Calculated properties

1. TiN(111) ending in a complete oxygen layer at the would-be nitrogen sites, with every third O atom bonded to H, reaction O-H* + MoCl5 → O-MoCl4* + HCl at a full inhibitor layer of trimethoxy(propyl)silane (bound by Si(nPr)(OMe)3 + H* → SiC5H13O2* + CH4O; 1.8 per nm²), 1.62 nm² slab cell, gas phase at 10 Pa: transition-state theory on rev-vdW-DF2//r2SCAN+rVV10 (remark: not checked against measurements; each molecule is taken to wait as the bound ion; from a constrained structure, not a true saddle; the adsorbed precursor is ionized, so this holds only at about one per cell; with estimated vibrations) Arrhenius activation energy of the reaction from the adsorbed state (400 °C) 0.89 eV, log10 of the rate constant of the reaction from the adsorbed state in s⁻¹ (400 °C) 6.8
2. SiO₂(101) (α-cristobalite, 4.9 single silanols/nm²), band of the Si-O stretch of O bonded to two Si (mixed with the O-Si stretch of SiH3 bonded to O; one mode per cell) at the reacting site before the step O-SiH3* + H2O → O-SiH2(OH)* + H2 (earlier: SiH3(NiPr2) binds at O-H and loses NiPr2 as HNiPr2), 1.6 nm² surface cell: GGA-PBEsol (remark: not checked against measurements) infrared intensity (per cell, field normal to the surface) 240 km/mol